r²SCAN predicts that Si3P2 (space group P21/m) has a net magnetic moment μ of 0.0 μ_B/atom.